tetragonal NbWMo2 in #123, neutral niobium vacancy, 32-atom cell, chemical potentials of the pure elements; HSE (remark: doubtful: it includes the strain energy of another functional's geometry); formation energy 5.5 eV
orthorhombic Ta6NbN7 in #38, neutral nitrogen vacancy (site 4 of 4), 28-atom cell, chemical potentials of the pure elements; PET-MAD-S 1.6 (machine-learned potential); formation energy 3.4 eV
α-CaB2H8 in Fddd, neutral Li interstitial, 44-atom cell, from the pure elements; HSE (remark: doubtful: it includes the strain energy of another functional's geometry); formation energy 1.3 eV
Ba2YHfO6 in Fm-3m, neutral Ba vacancy, 40-atom cell, from the pure elements; SevenNet-0 (machine-learned potential); formation energy 7.9 eV
trigonal ScCuIn in #157, neutral indium antisite on the scandium site, 27-atom cell, chemical potentials of the pure elements; r2SCAN+SOC; formation energy 1.5 eV
tetragonal Ti4Fe3Pd in #123, neutral iron vacancy (site 1 of 3), 32-atom cell, chemical potentials of the pure elements; r2SCAN+rVV10 (remark: doubtful: it includes the strain energy of another functional's geometry); formation energy 1.7 eV
LaPdGa in P-6m2, neutral La vacancy, 36-atom cell, from the pure elements; GGA-PBEsol (remark: doubtful); formation energy 3.6 eV
triclinic PdGaF6 in #2, neutral fluorine vacancy (site 2 of 3), 32-atom cell, chemical potentials of the pure elements; HSE (remark: doubtful: it includes the strain energy of another functional's geometry); formation energy 1.5 eV
monoclinic Pb7S3Se4 in #12, neutral lead vacancy (next to 2 S and 4 Se), 28-atom cell, chemical potentials of the pure elements; LAK (remark: doubtful: it includes the strain energy of another functional's geometry); formation energy 2.6 eV
SnZnTe2, neutral tin vacancy in a sheet, 36-atom cell, chemical potentials of the pure elements; r²SCAN; formation energy 1.7 eV
tetragonal HfPd6Al in #123, neutral aluminum vacancy, 32-atom cell, chemical potentials of the pure elements; r2SCAN+SOC; formation energy 3.7 eV
tetragonal Hf2ZrPd9 in #123, neutral hafnium vacancy, 24-atom cell, chemical potentials of the pure elements; GGA-PBEsol; formation energy 4.2 eV
orthorhombic TiIrGe in #62, neutral germanium vacancy, 24-atom cell, chemical potentials of the pure elements; PET-OMAD-S (machine-learned potential); formation energy 2.7 eV
tetragonal YCuIn5 in #123, neutral indium antisite on the yttrium site, 28-atom cell, chemical potentials of the pure elements; r²SCAN (remark: doubtful); formation energy 2.6 eV
triclinic HgZn5Se6 in #1, neutral mercury antisite on the zinc site (site 1 of 5), 24-atom cell, chemical potentials of the pure elements; r2SCAN+D3(BJ)-ATM; formation energy 1.3 eV
orthorhombic TiIrSi in #62, neutral silicon vacancy, 24-atom cell, chemical potentials of the pure elements; HSE (remark: doubtful: it includes the strain energy of another functional's geometry); formation energy 3.3 eV